Computed values

| Crystal | System | Method | Remark | Result |
|---|---|---|---|---|
| bulk AlAs (F-43m) in which 3.12% of the arsenic sites are occupied by germanium (impurity density 6.8×10²⁰ cm⁻³) | periodic array of neutral dopants, at the undoped r2SCAN lattice | r2SCAN meta-GGA | not checked against measurements | mean linear lattice strain if the cell were freed 0.068 %; linear lattice strain per dopant density 1.00 Å³; computed change in the band gap from the dopants' lattice strain alone 0.003 eV |
| bulk GaAs (F-43m) in which 3.12% of the gallium sites are occupied by zirconium (impurity density 6.9×10²⁰ cm⁻³) | periodic array of neutral dopants, at the undoped r2SCAN lattice | r2SCAN meta-GGA | - | mean linear lattice strain if the cell were freed 0.329 %; linear lattice strain per dopant density 4.79 Å³ |